First-principles data

| formula | space group | case | method | surface energy γ [J/m2] |
|---|---|---|---|---|
| Ni₉Ge | P4/m, #83 | (100) face | DFT (PBEsol) | 2.40 |
| Tc₅V₇Mg₄O₂₄ | R3, #146 | (101̄1) face | r2SCAN meta-GGA | 1.31 |
| beryllium nitride (Be₃N₂) | Ia3̄, #206 | (111) face | r2SCAN meta-GGA | 1.37 |
| ZrRaO₃ | Pm3̄m, #221 | (110) face | r2SCAN meta-GGA | 1.36 |